DFT results

| Crystal | Symmetry | expt. | Method | Result |
|---|---|---|---|---|
| silica | P6_3/mmc, no. 194 | SiO2 (hexagonal quartz-like): density = 2.65 g/cm³; SiO2 (phase not stated): cohesive energy = 6.41 eV per atom | r2SCAN+rVV10 | ρ_calc 3.66 g/cm^3; E_coh 5.93 eV atom⁻¹ |
| Sr2MnWO6 | P2_1/c, no. 14 | Sr2MnWO6 (cubic, (NH4)3FeF6 type, Fm-3m): density = 6.59 g/cm³ (calculated from lattice constant) | r2SCAN+U | ρ_calc 6.53 g/cm^3; energy above the lowest-energy combination of other phases -43 meV per atom |
| RuWO6 | P2, no. 3 | - | r2SCAN+rVV10 | ρ_calc 6.59 g/cm^3; energy above the lowest-energy combination of other phases 62 meV per atom; E_coh 5.60 eV atom⁻¹ |
| TiWSn2 | P4/n | - | DFT-r2SCAN | ρ_calc 9.04 g/cm^3; energy above the lowest-energy combination of other phases 162 meV per atom; E_coh 4.82 eV atom⁻¹; density of states at the Fermi level 0.47 per eV per atom |
| La2CuAlO6 | R-3 | - | r2SCAN+U | ρ_calc 6.82 g/cm^3; energy above the lowest-energy combination of other phases 50 meV per atom |
| YCoTiI7 | C2/m, no. 12 | - | r2SCAN+U+rVV10 | ρ_calc 5.07 g/cm^3; energy above the lowest-energy combination of other phases 87 meV per atom |
| LuVO3 | Pnma | - | r2SCAN+U | ρ_calc 8.31 g/cm^3; energy above the lowest-energy combination of other phases -21 meV per atom |
| Ta3WBe5B3 | P-6m2 | - | DFT-r2SCAN | ρ_calc 11.18 g/cm^3; energy above the lowest-energy combination of other phases 105 meV per atom; E_coh 6.30 eV atom⁻¹; density of states at the Fermi level 0.11 per eV per atom |
| Th6Ir2O8H9 | P4/m | - | r2SCAN+rVV10 | ρ_calc 10.97 g/cm^3; energy above the lowest-energy combination of other phases 10 meV per atom; E_coh 6.18 eV atom⁻¹; density of states at the Fermi level 0.10 per eV per atom |
| MoTcP2 | P-6m2 | - | DFT-PBEsol | ρ_calc 7.63 g/cm^3; energy above the lowest-energy combination of other phases 52 meV per atom; density of states at the Fermi level 0.44 per eV per atom |
| LiCa2RhH5 | P4/mmm | - | DFT-r2SCAN | ρ_calc 3.37 g/cm^3; energy above the lowest-energy combination of other phases 1 meV per atom; E_coh 3.15 eV atom⁻¹; density of states at the Fermi level 0.20 per eV per atom |
| Au2RuO6 | P2_1/m, no. 11 | - | DFT-r2SCAN | ρ_calc 6.52 g/cm^3; energy above the lowest-energy combination of other phases 75 meV per atom; E_coh 3.76 eV atom⁻¹; density of states at the Fermi level 0.11 per eV per atom |
| Ta3BC2 | I4_1/amd, no. 141 | - | DFT-r2SCAN | ρ_calc 14.25 g/cm^3; energy above the lowest-energy combination of other phases 3 meV per atom; E_coh 8.30 eV atom⁻¹; density of states at the Fermi level 0.20 per eV per atom |
| LaRuF7 | Cmmm, no. 65 | - | r2SCAN+rVV10 | ρ_calc 4.38 g/cm^3; energy above the lowest-energy combination of other phases 141 meV per atom; E_coh 4.87 eV atom⁻¹; density of states at the Fermi level 0.18 per eV per atom |
| Ra2RhO5 | Pnma, no. 62 | - | DFT-r2SCAN | ρ_calc 8.30 g/cm^3; energy above the lowest-energy combination of other phases 25 meV per atom; E_coh 4.67 eV atom⁻¹ |
| MgNi4S5 | C2221 | - | r2SCAN+rVV10 | ρ_calc 4.76 g/cm^3; energy above the lowest-energy combination of other phases 48 meV per atom; E_coh 4.38 eV atom⁻¹ |
| yttrium platinum borocarbide | I4/mmm, no. 139 | - | DFT-r2SCAN | ρ_calc 11.04 g/cm^3; energy above the lowest-energy combination of other phases 63 meV per atom; E_coh 6.59 eV atom⁻¹; density of states at the Fermi level 0.37 per eV per atom |
| Ca2PdTe | Cmcm, no. 63 | - | DFT-r2SCAN | ρ_calc 4.62 g/cm^3; energy above the lowest-energy combination of other phases 105 meV per atom; E_coh 3.83 eV atom⁻¹; density of states at the Fermi level 0.27 per eV per atom |
| AlTi3O6 | P2_1/c, no. 14 | - | DFT-r2SCAN | ρ_calc 4.48 g/cm^3; energy above the lowest-energy combination of other phases 27 meV per atom; E_coh 6.64 eV atom⁻¹; density of states at the Fermi level 0.17 per eV per atom |
| GeAt2 | P-3m1 | - | vdW-DF-cx | ρ_calc 7.36 g/cm^3; energy above the lowest-energy combination of other phases -127 meV per atom |
| Co6Al19 | C2/m, no. 12 | - | DFT-r2SCAN | ρ_calc 4.06 g/cm^3; energy above the lowest-energy combination of other phases 9 meV per atom; E_coh 4.21 eV atom⁻¹; density of states at the Fermi level 0.27 per eV per atom |
| zinc-blende manganese selenide | - | MnSe (Fm-3m): density = 5.45 g/cm³, cohesive energy = 680 kJ/mol (heats of formation) | DFT-r2SCAN | ρ_calc 4.46 g/cm^3; energy above the lowest-energy combination of other phases -204 meV per atom; E_coh 3.82 eV atom⁻¹ |
| In5Ge3 | P3m1, no. 156 | - | DFT-r2SCAN | ρ_calc 6.31 g/cm^3; E_coh 2.94 eV atom⁻¹; density of states at the Fermi level 0.27 per eV per atom |
| Cd2Zn5Fe2S10 | P-4, no. 81 | - | r2SCAN+rVV10 | ρ_calc 4.13 g/cm^3; energy above the lowest-energy combination of other phases 43 meV per atom; E_coh 3.50 eV atom⁻¹ |